First-principles data

Q: What does HSE give for Ba<sub>3</sub>Mo<sub>2</sub>O<sub>6</sub>N<sub>2</sub> (#166)?
A: The theoretical least direct gap is 4.50 eV.

Q: What does r2SCAN+rVV10 give for TlIn<sub>7</sub>P<sub>8</sub> (#42)?
A: The formation energy is -0.28 eV/atom.

Task: estimate the HSE result for Hf<sub>15</sub>WO<sub>32</sub> (#1).
Answer: theoretical band gap with spin-orbit coupling 2.66 eV

Q: What does RPBE give for NiAs-type AuSn?
A: The adsorption energy of H by RPBE is 0.33 eV, the adsorption energy of S by RPBE is -0.10 eV and the adsorption energy of H less that of S by RPBE is 0.43 eV.

Q: What does r2SCAN+rVV10 give for a (101) slab of Li<sub>3</sub>TlF<sub>6</sub> (#14) (remark: about 0.5 eV less on a face of like energy)?
A: The semilocal ionisation energy is 9.30 eV and the semilocal electron affinity is 5.25 eV.

Q: What does GGA-PBEsol give for CsPt<sub>4</sub> (#194)?
A: The density is 10.13 g/cm³, the energy above competing phases is 193 meV/atom and the states at Fermi level is 1.01 per eV per atom.

Q: What does r2SCAN+rVV10 give for Sc<sub>5</sub>Se<sub>6</sub>S<sub>2</sub> (#166)?
A: The density is 4.13 g/cm³, the energy above competing phases is 104 meV/atom, the cohesive energy is 5.20 eV/atom and the states at Fermi level is 0.36 per eV per atom.

Q: What does r²SCAN give for Fe<sub>4</sub>GaSb (#156)?
A: The largest atomic moment is 2.90 μB, the magnetisation is 1.38 T, the size of the spin polarisation at Fermi level is 61 % and the lead of parallel spins over the best other order is 7.7 meV per magnetic atom.